Calculations on a surface Si atom (bonded to H and Si, and to 2 O of the adsorbate; 0.8 Å below the adsorbate-free surface's top heavy atom) beside reacted RuO4 (split into ORu (on Si) and 3 × O (on Si)) on Si(100)-(2×1) slab with one NH₂ at the same end of every dimer in a row and one H at the opposite end (coverage 0.85 per nm²) with HSE06 ΔSCF on r2SCAN+rVV10 geometries (remark: its lab check passed, but had no case like this; other products may be lower) yield an EB(Si 2p3/2) (adsorbate-free surface E_vac = 0, calibrated to one experimental line) of 105.03 eV and an EB(Si 2p3/2) − EB(substrate Si 2p3/2) of 1.67 eV.